Computed values

Within r2SCAN, a Zr_Hf-S_O pair in baddeleyite-type hafnia (charge 0, on the O site with 3 Hf at 2.04 to 2.14 Å) is found to have a Bader charge on a single O atom at 3.9 Å from the defect centre, the lower of 2 distinct values there of -1.35 e, a partial charge q from Bader analysis of one O atom 3.9 Å away from the defect center, the higher in signed value of 2 types there of -1.29 e, a Bader charge of one Hf atom 4.1 Å from the defect center of 2.64 e, a Bader charge of one O atom 4.6 Å from the defect center of -1.34 e and a Bader charge of one O atom 4.9 Å from the defect center of -1.33 e. A surface O atom (bonded to Zr, and to C of the adsorbate; 0.5 Å above the adsorbate-free surface's top heavy atom) beside reacted CF2 (split into CF (on O and Zr) and F (on Zr)) on bare monoclinic ZrO2(-111) (coverage 0.75 per nm²) was studied in r2SCAN on r2SCAN+rVV10 geometries (remark: other products may be lower), where its ground-state QTAIM charge of O equals -1.26 e and its Bader charge on O in the core-hole state, including the charge of the hole equals -0.74 e. Within r2SCAN on r2SCAN+rVV10 geometries, a surface O atom (bonded to 4 Al; level with the adsorbate-free surface's top heavy atom) beside reacted WCl6 (split into Cl5OW (with O from the slab, on Al) and Cl (on Al)) on bare α-Al2O3(0001) (coverage 0.73 per nm²) (remark: other products may be lower) is found to have a ground-state QTAIM charge of O of -1.69 e and a Bader charge on O in the core-hole state, including the charge of the hole of -0.97 e. Within r2SCAN on r2SCAN+rVV10 geometries, a surface O atom (bonded to 3 In, and to Xe of the adsorbate; 0.1 Å above the adsorbate-free surface's top heavy atom) beside reacted XeF2 (split into FXe (on O) and F (on In)) on adsorbate-free In₂O₃(111) in the bixbyite structure (coverage 0.56 per nm²) (remark: other products may be lower) is found to have a ground-state QTAIM charge of O of -1.12 e and a Bader charge on O in the core-hole state, including the charge of the hole of -0.75 e. A V_O-Sr_La pair in hexagonal lanthana (P-3m1, trigonal) (charge -1, on the O site with 6 La at 2.73 Å) was studied in r2SCAN (remark: leaves out electrons in basins with no nucleus), where its mean Bader charge on 2 O atoms at 2.5 Å from the defect centre equals -1.39 e, its mean Bader charge on 4 La atoms at 3.1 Å from the defect centre equals 1.92 e, its Bader charge of one O atom 3.1 Å from the defect center equals -1.38 e, its mean Bader charge on 2 O atoms at 3.2 Å from the defect centre equals -1.45 e, its Bader charge of one O atom 3.5 Å from the defect center equals -1.38 e and its Bader charge of one O atom 3.7 Å from the defect center equals -1.38 e. Within r2SCAN on r2SCAN+rVV10 geometries, an O atom (in F4HO2W; bonded to O and W) of the adsorbed product of the step O-WF5* + H2O2 → O-WF4(OOH)* + HF (earlier: WF6 binds at O-H and loses F as HF) on α-cristobalite SiO2(101) with 4.9 single silanols per nm² (coverage 0.61 per nm²) (remark: the product may have lower forms) is found to have a ground-state QTAIM charge of O of -0.53 e.